Computed values

In2Al2PSb3 (space group Pm, #6) | DFT-r2SCAN | theoretical energy gap between occupied and unoccupied states 0.037 eV
In3GaPSb3 (space group P1, #1), neutral gallium-on-antimony antisite (next to 4 In), supercell of 32 atoms | DFT-HSE06 | theoretical energy gap between occupied and unoccupied states 0.000 eV
Pb4Sn4S7Se (space group Pm, #6) | DFT-HSE06 | theoretical energy gap between occupied and unoccupied states 0.124 eV
TiS3, neutral sulfur-on-titanium antisite in a sheet, supercell of 32 atoms | DFT-r2SCAN | theoretical energy gap between occupied and unoccupied states 0.120 eV
BeY3CrS7 (space group P63, #173), neutral sulfur monovacancy (site 3 of 3), supercell of 24 atoms | DFT-HSE06 (remark: not the ground state) | theoretical energy gap between occupied and unoccupied states 1.498 eV | net spin magnetic moment per cell 8 μ_B | maximum local spin moment 3.600 μ_B
Cu2CdGeSe4 (space group Pc, #7) | DFT-HSE06 | theoretical energy gap between occupied and unoccupied states 0.914 eV
chalcopyrite MgGeP2, magnesium-site platinum, substituted fraction x = 1/8 | DFT-HSE06 | theoretical energy gap between occupied and unoccupied states 0.798 eV
In2Al3P2As3 (space group C2, #5), neutral phosphorus interstitial, supercell of 30 atoms | r2SCAN+D4 | theoretical energy gap between occupied and unoccupied states 0.475 eV
NaLi2CrO4 (space group I-42m, #121) | DFT-HSE06 | theoretical energy gap between occupied and unoccupied states 2.236 eV | maximum local spin moment 0.845 μ_B
Sn2Te2Se, selenium-site bromine in a sheet, substituted fraction x = 1/7 | DFT-HSE06 | theoretical energy gap between occupied and unoccupied states 0.000 eV
KTl (space group Cmce, #64), neutral thallium monovacancy (10-fold site), supercell of 24 atoms | r2SCAN+D3(BJ) | theoretical energy gap between occupied and unoccupied states 0.000 eV
Ge3PO4F3 (space group P1, #1), neutral fluorine interstitial, supercell of 33 atoms | DFT-PBEsol | theoretical energy gap between occupied and unoccupied states 0.634 eV
ZrRuIrAl (space group F-43m), neutral Zr-on-Ru antisite, 32-atom cell | DFT-HSE06 (remark: doubtful: the moment doesn't fit the electron count, so bands are partly filled on this k-mesh) | theoretical energy gap between occupied and unoccupied states 0.000 eV | net spin magnetic moment per cell 2.75 μ_B | maximum local spin moment 1.065 μ_B
Al2SiTe (space group I-42d, #122), aluminum-site germanium, substituted fraction x = 1/16 | DFT (LDA) | theoretical energy gap between occupied and unoccupied states 0.000 eV
In3GaAl3P7 (space group Imm2), Hf substituting for In (site 1 of 3), 1 in 6 | DFT-HSE06 | theoretical energy gap between occupied and unoccupied states 0.000 eV
In6AlAs6Sb (space group R3m, #160) | DFT-PBEsol (remark: doubtful: it relaxed to a cell whose proportions differ from the given one's by over 8%) | theoretical energy gap between occupied and unoccupied states 0.000 eV
Ti3InN (space group R-3m, #166), titanium-site niobium, substituted fraction x = 1/21 | DFT-HSE06 | theoretical energy gap between occupied and unoccupied states 0.000 eV
KGdS2 (space group R-3m), neutral Gd vacancy, 28-atom cell | DFT-HSE06 (remark: doubtful: the k-mesh, or the interpolation on it, may be too coarse) | theoretical energy gap between occupied and unoccupied states 0.070 eV
Mg2V2O7 (space group C2/m, #12), oxygen-site fluorine (4-fold site), substituted fraction x = 1/21 | DFT (LDA) | theoretical energy gap between occupied and unoccupied states 0.203 eV
Cs12Na4Pb15Sb (space group Cm, #8) | rVV10 | theoretical energy gap between occupied and unoccupied states 0.000 eV
In2TeSe (space group P3m1, #156), neutral selenium monovacancy (site 1 of 2), supercell of 32 atoms | rev-vdW-DF2 | theoretical energy gap between occupied and unoccupied states 0.202 eV
Mg2CdSe3 (space group Cc, #9), selenium-site arsenic (site 3 of 3), 16.7% As substitution | DFT-HSE06 | theoretical energy gap between occupied and unoccupied states 0.867 eV
Zr2TiSe6 (space group P-3m1, #164), neutral selenium monovacancy (site 3 of 3), supercell of 36 atoms | r2SCAN+D3(BJ)-ATM | theoretical energy gap between occupied and unoccupied states 0.000 eV
In2Ga2AsSb3 (space group Pm, #6), indium-site germanium (site 2 of 2), substituted fraction x = 1/8 | DFT-HSE06 | theoretical energy gap between occupied and unoccupied states 0.000 eV
ZnSnAsSb (space group I212121) | AM05 | theoretical energy gap between occupied and unoccupied states 0.000 eV
K2NiF4-type Ca2SiO4 (space group I4/mmm, #139), silicon-site ruthenium, substituted fraction x = 1/5 | HSE12 | theoretical energy gap between occupied and unoccupied states 2.628 eV | net spin magnetic moment per cell 2 μ_B | maximum local spin moment 1.254 μ_B
PbTiO3 (space group P21/m), neutral Pb vacancy, 30-atom cell | DFT-r2SCAN | theoretical energy gap between occupied and unoccupied states 1.260 eV
tetragonal BaMoO4, molybdenum-site lead, substituted fraction x = 1/4 | evGW@r2SCAN | theoretical energy gap between occupied and unoccupied states 3.841 eV
In7GaPAs7 (space group P1, #1) | DFT-PBEsol | theoretical energy gap between occupied and unoccupied states 0.022 eV
Ti6Al2O (space group Fm-3m, #225), neutral oxygen monovacancy, supercell of 36 atoms | DFT-HSE06 | theoretical energy gap between occupied and unoccupied states 0.069 eV
In3Ga3AlAs7 (space group P1, #1), neutral aluminum-on-arsenic antisite (site 5 of 7), supercell of 28 atoms | DFT-HSE06 | theoretical energy gap between occupied and unoccupied states 0.000 eV
Ba3Mg2As4 (space group C2/m, #12) | PBE0 (remark: doubtful: the run may have ended in a false, metastable or unconverged electronic or spin state) | theoretical energy gap between occupied and unoccupied states 0.112 eV